Calculated properties

crystal & symmetry & method & T_lum (film thickness 10 nm) [%] \\
\hline
Mg2ScNb3N6 & C2/m, no. 12 & r2SCAN & 64 \\
SrAgSb2 & P4/nmm, no. 129 & r2SCAN+rVV10 & 67 \\
Ca2As2Te & I4/mmm, no. 139 & r2SCAN+rVV10 & 63 \\
SrPdP2 & Cmcm & r2SCAN & 47 \\